Simulation summary

Q: What does DFT-r2SCAN give for neutral antisite Hg on the Te sublattice in KNaHgTe2 (space group I-4m2, #119) (25 atoms per supercell, pure elements as reference)?
A: The formation energy is 1.25 eV.

Task: estimate the r2SCAN+rVV10 result for a neutral vacancy on the O sublattice (3-fold site) in ZnBi2MnO6 (space group R3, #146) (30 atoms per supercell, pure elements as reference) (remark: doubtful: it includes the strain energy of another functional's geometry).
Answer: formation energy 3.78 eV

Task: estimate the DFT-HSE06 result for a neutral vacancy on the Ca sublattice in CaSc2SiN4 (space group Cmcm, #63) (48 atoms per supercell, pure elements as reference) (remark: doubtful: it includes the strain energy of another functional's geometry).
Answer: formation energy 6.84 eV

Task: estimate the DFT-PBEsol result for a neutral vacancy on the Pd sublattice in Y4Rh3Pd (space group P4/mmm, #123) (32 atoms per supercell, pure elements as reference).
Answer: formation energy 1.72 eV

Task: estimate the DFT (LDA) result for neutral antisite Pt on the Hf sublattice in a sheet of HfPtSe2Te2 (36 atoms per supercell, pure elements as reference) (remark: doubtful: it includes the strain energy of another functional's geometry).
Answer: formation energy 2.10 eV

Q: What does DFT-HSE06 give for a neutral vacancy on the Pt sublattice in CuPtSb (space group F-43m, #216) (24 atoms per supercell, pure elements as reference) (remark: doubtful: it includes the strain energy of another functional's geometry)?
A: The formation energy is 1.56 eV.

Task: estimate the DFT-r2SCAN result for a neutral Sn-on-Ga antisite (4-fold site) in Sr2Rh4Ga3Sn (space group P-4m2) (30-atom cell, from the pure elements).
Answer: formation energy 0.16 eV

Q: What does DFT-HSE06 give for neutral antisite Ga on the Mg sublattice (13-fold site) in Mg6CuGa2 (space group P-62m, #189) (27 atoms per supercell, pure elements as reference) (remark: doubtful: it includes the strain energy of another functional's geometry)?
A: The formation energy is 0.29 eV.

Q: What does r2SCAN+D3(BJ) give for a neutral vacancy on the P sublattice (site 1 of 4) in InGa5P6 (space group Pmm2, #25) (24 atoms per supercell, pure elements as reference)?
A: The formation energy is 3.97 eV.

Q: What does DFT-HSE06 give for a neutral Pb vacancy in PbHfO3 (space group R3m) (35-atom cell, from the pure elements) (remark: doubtful: it includes the strain energy of another functional's geometry)?
A: The formation energy is 5.81 eV.

Q: What does DFT-HSE06 give for neutral antisite Co on the S sublattice (3-fold site) in Co4InS8 (space group F-43m, #216) (26 atoms per supercell, pure elements as reference) (remark: doubtful: it includes the strain energy of another functional's geometry)?
A: The formation energy is 1.48 eV.

Q: What does r2SCAN+SOC give for neutral antisite Sc on the In sublattice in ScIrCoIn (space group F-43m, #216) (32 atoms per supercell, pure elements as reference)?
A: The formation energy is -1.00 eV.

Task: estimate the DFT (LDA) result for neutral antisite Cu on the Sn sublattice (site 1 of 2) in Ag2Cu3NiSn2 (space group Pmm2, #25) (32 atoms per supercell, pure elements as reference) (remark: doubtful: it includes the strain energy of another functional's geometry).
Answer: formation energy 1.05 eV

Task: estimate the GAM result for a neutral Cu-on-Ru antisite in Ru2CuO6 (space group P42/mnm) (36-atom cell, from the pure elements) (remark: doubtful: it includes the strain energy of another functional's geometry).
Answer: formation energy 2.49 eV

Q: What does r2SCAN+rVV10 give for neutral antisite Mn on the vanadium sublattice in YMnVSi2 (space group I-4m2, #119) (25 atoms per supercell, pure elements as reference) (remark: doubtful)?
A: The formation energy is 0.00 eV.

Task: estimate the HSE06+D3(BJ) result for the neutral F self-interstitial in BiSF (space group Pnma, #62) (24 atoms per supercell, pure elements as reference) (remark: doubtful: it includes the strain energy of another functional's geometry).
Answer: formation energy -0.31 eV